DFT (PBEsol) predicts that Br incorporated on the Cl sublattice (Br_Cl) in ClEuF (#129) (1 out of 8) has a net spin magnetisation per cell of 56 Bohr magnetons and a largest on-site spin moment of 6.793 Bohr magnetons.
mBJ predicts that Sb incorporated on the Se sublattice (Sb_Se) (next to 3 Mg and 1 Zn) in CdMg₂Se₅Zn₂ (#44) (doped with 10% antimony) has a net spin magnetisation per cell of 1 Bohr magnetons and a largest on-site spin moment of 0.299 Bohr magnetons.
HLE17 predicts that Sb incorporated on the Ca sublattice (Sb_Ca) in Al₆Ca₄O₁₃ (#217) (1 out of 8) has a net spin magnetisation per cell of 1 Bohr magnetons and a largest on-site spin moment of 0.381 Bohr magnetons.
HSE12s predicts that Co incorporated on the Ni sublattice (Co_Ni) (site 1 of 2) in BaNi₄O₈ (#166) (doped with 6.25% cobalt) has a net spin magnetisation per cell of 7 Bohr magnetons and a largest on-site spin moment of 1.664 Bohr magnetons.
DFT (LDA) gives Sb incorporated on the Ti sublattice (Sb_Ti) (site 3 of 3) in O₇PbTi₃ (#11) (1 out of 12) a net spin magnetisation per cell of 0.963 Bohr magnetons and a largest on-site spin moment of 0.154 Bohr magnetons.
DFT (r2SCAN) gives a neutral O vacancy (Vac_O) (site 1 of 5) in Ba₂O₇PV (#8) (supercell of 33 atoms) a net spin magnetisation per cell of 2 Bohr magnetons and a largest on-site spin moment of 1.199 Bohr magnetons.
PBEsol+D3 gives Ge substituting for Al (next to 1 As and 3 P) in Ga5Al2P4As3 (R3m) (1 in 6) (remark: doubtful) a net spin magnetisation per cell of 0.247 Bohr magnetons and a largest on-site spin moment of 0.044 Bohr magnetons.
WC gives Mo substituting for Mg in wurtzite MgTe (P63mc) (1 in 24) a net spin magnetisation per cell of 4 Bohr magnetons and a largest on-site spin moment of 3.236 Bohr magnetons.
DFT (PBEsol) gives a neutral Al vacancy in Ti2Cu3Al (P63/mmc) (36-atom cell) (remark: doubtful) a net spin magnetisation per cell of 15.64 Bohr magnetons.
LAK predicts that W incorporated on the Ru sublattice (W_Ru) in FeSi-type RuSi (#198) (1 out of 16) (remark: doubtful) has a net spin magnetisation per cell of 1.985 Bohr magnetons and a largest on-site spin moment of 0.807 Bohr magnetons.
r2SCAN+rVV10 gives Pb incorporated on the Ga sublattice (Pb_Ga) in Ga₂Te₅ (#87) (1 out of 16) a net spin magnetisation per cell of 1 Bohr magnetons and a largest on-site spin moment of 0.113 Bohr magnetons.
DD-PBE0 gives In incorporated on the Ge sublattice (In_Ge) (site 1 of 2) in ordered Sn₀.₀₆₂₅Ge₀.₁₂₅Si₀.₈₁₂₅ (#111) (1 out of 4) (remark: doubtful) a net spin magnetisation per cell of 0.500 Bohr magnetons and a largest on-site spin moment of 0.044 Bohr magnetons.
MS-B86bl predicts that Ir incorporated on the Mg sublattice (Ir_Mg) in karrooite (MgO₅Ti₂) (#63) (1 out of 6) (remark: doubtful) has a net spin magnetisation per cell of 0.999 Bohr magnetons.
SOGGA11 predicts that Cd substituting for V in zircon-type LuVO4 (I41/amd) (1 in 6) (remark: doubtful: the moment doesn't fit the electron count, so bands are partly filled on this k-mesh) has a net spin magnetisation per cell of 1.666 Bohr magnetons and a largest on-site spin moment of 0.252 Bohr magnetons.
r2SCAN+rVV10 predicts that Ti incorporated on the Al sublattice (Ti_Al) in delafossite AlCuO₂ (#166) (1 out of 16) has a net spin magnetisation per cell of 1 Bohr magnetons.
mBEEF gives Zn substituting for Ga in TlGaF6 (R-3) (1 in 4) a net spin magnetisation per cell of 1 Bohr magnetons and a largest on-site spin moment of 0.217 Bohr magnetons.
vdW-DF-C09 predicts that a neutral O interstitial (Oᵢ) in CsIrO₄Rb₂ (#119) (supercell of 32 atoms) has a net spin magnetisation per cell of 7.99 Bohr magnetons and a largest on-site spin moment of 0.929 Bohr magnetons.
DFT (PBEsol) gives Tl incorporated on the Si sublattice (Tl_Si) (site 3 of 3) in orthorhombic BaSi₂ (1 out of 16) (remark: doubtful) a net spin magnetisation per cell of 0.105 Bohr magnetons and a largest on-site spin moment of 0.008 Bohr magnetons.
r2SCAN+D3(BJ) gives O incorporated on the F sublattice (O_F) in FH₂K₃ (#139) (1 out of 9) a net spin magnetisation per cell of 1 Bohr magnetons and a largest on-site spin moment of 0.917 Bohr magnetons.
TASK gives As incorporated on the O sublattice (As_O) (5-fold site) in Cs₃O₄Re (#44) (doped with 25% arsenic) a net spin magnetisation per cell of 1 Bohr magnetons and a largest on-site spin moment of 0.768 Bohr magnetons.
r2SCAN+SOC gives a neutral Si vacancy (V_Si) in CaF₆Si (#225) (supercell of 32 atoms) a net spin magnetisation per cell of 3.999 Bohr magnetons, a largest on-site spin moment of 0.611 Bohr magnetons and a largest magnitude of the atomic orbital moment μL of 0.031 Bohr magnetons.
r2SCAN+rVV10 gives a neutral I interstitial in InAlI4 (P21/m) (24-atom cell) a net spin magnetisation per cell of 1 Bohr magnetons and a largest on-site spin moment of 0.312 Bohr magnetons.
DFT (r2SCAN) predicts that a neutral O interstitial (Oᵢ) in AsMnOZn (#129) (supercell of 32 atoms) (remark: doubtful) has a net spin magnetisation per cell of 1.225 Bohr magnetons.
OFR2 gives Ag substituting for Be in zinc-blende BeSe (1 in 27) (remark: doubtful) a net spin magnetisation per cell of 0.248 Bohr magnetons and a largest on-site spin moment of 0.040 Bohr magnetons.
mBEEF gives a neutral Al vacancy (V_Al) in AlN₆Sc₃Y₂ (#5) (supercell of 48 atoms) (remark: doubtful: the moment doesn't fit the electron count, so bands are partly filled on this k-mesh) a net spin magnetisation per cell of 1.616 Bohr magnetons and a largest on-site spin moment of 0.338 Bohr magnetons.
DFT (PBEsol) gives Fe incorporated on the B sublattice (Fe_B) in cubic BN (1 out of 27) a net spin magnetisation per cell of 1 Bohr magnetons and a largest on-site spin moment of 0.638 Bohr magnetons.
DFT (PBEsol) gives Zn incorporated on the Sc sublattice (Zn_Sc) (site 1 of 2) in O₆ScY₃ (#148) (1 out of 4) a net spin magnetisation per cell of 1 Bohr magnetons and a largest on-site spin moment of 0.127 Bohr magnetons.
r2SCAN+D3(BJ)-ATM predicts that a neutral Sr vacancy in Ba2SrNBi (P4/mmm) (30-atom cell) (remark: doubtful) has a net spin magnetisation per cell of 0.500 Bohr magnetons and a largest on-site spin moment of 0.253 Bohr magnetons.
DFT (PBEsol) gives a neutral Cs vacancy in Cs2TeCl4Br2 (I4/mmm) (36-atom cell) (remark: doubtful: the moment doesn't fit the electron count, so bands are partly filled on this k-mesh) a net spin magnetisation per cell of 0.725 Bohr magnetons and a largest on-site spin moment of 0.033 Bohr magnetons.
r2SCAN+D3(BJ) gives a neutral Sb-on-In antisite (site 5 of 6) in In6AlAs2Sb5 (Cm) (42-atom cell) (remark: doubtful) a net spin magnetisation per cell of 0.222 Bohr magnetons and a largest on-site spin moment of 0.035 Bohr magnetons.
r2SCAN+rVV10 gives Re substituting for Sb (next to 6 Se) in Sb2Se2Te (R3m) (25% Re) (remark: doubtful) a net spin magnetisation per cell of 0.167 Bohr magnetons and a largest on-site spin moment of 0.135 Bohr magnetons.
DFT (PBEsol) gives a neutral Ba vacancy (V_Ba) in Ba₂In₂O₅ (#25) (supercell of 36 atoms) (remark: doubtful: the moment doesn't fit the electron count, so bands are partly filled on this k-mesh) a net spin magnetisation per cell of 1.556 Bohr magnetons and a largest on-site spin moment of 0.156 Bohr magnetons.